Calculated properties

Compound	Space group	System	Theory	Remark	Result
amorphous TiO2 with 4.1 OH per 100 Å² of surface	-	reaction O-H* + Hf(NMe2)4 → O-Hf(NMe2)3* + HNMe2 (Hf(NMe2)4 = tetrakis(dimethylamido)hafnium) at a full inhibitor layer of ethanol (bound by EtOH + OH* → C2H5O* + H2O; 4.1 per nm²), less one molecule per cell,, 1.46 nm² cell, gas at 10 Pa	transition-state theory on optB88-vdW//r2SCAN+rVV10	not checked against measurements; one patch of a glass that a learned potential made; with estimated vibrations	decadic logarithm of the rate coefficient in s⁻¹ for reaction out of the adsorbed state at 250 °C 0.7
Mo	Im-3m	(3 2 -1) surface, unreconstructed, vicinal to (110)	LDA on rescaled PBEsol geometries	not checked against measurements	workfunction 4.49 eV
diamond cubic Si	Fd-3m	interstitial H next to interstitial H, charge 0, nearly D2d symmetry, local vibrational mode: the highest of 4, mainly a stretch of H-H	PBEsol at r2SCAN's lattice	-	harmonic frequency calculated in the 64-atom host supercell with one k-point 3452 1/cm
low-density a-InGaZnO4 model with ρ = 5.24 g·cm⁻³	-	O atom (bonded to 3 In; 2.86 Å from the defect) at interstitial H (charge +1; as a hydroxyl; nearest metals Zn at 2.4 Å, Zn at 2.5 Å, In at 2.7 Å, Ga at 3.5 Å and In at 3.6 Å)	HSE06 on r2SCAN geometries	such values missed their lab check; a learned potential made the glass	oxygen-17 quadrupolar coupling C_Q 5.90 MHz